DFT results

Calculations on Zn7S2Se3Te2 (space group R3m) with DFT (PBEsol) yield a calculated smallest direct gap of 0.309 eV.
Calculations on MoPd3Se8 (space group R-3) with r2SCAN meta-GGA yield a volume of 19.9 Å³/atom.
With r2SCAN meta-GGA, we obtain for BaFNaS (space group P4/nmm) an energy of formation of -2.64 eV/atom.
With DFT-LDA, we obtain for AgLaYZn (space group P4mm) (remark: doubtful: it includes the strain energy of another functional's geometry) an energy of formation of -0.28 eV/atom.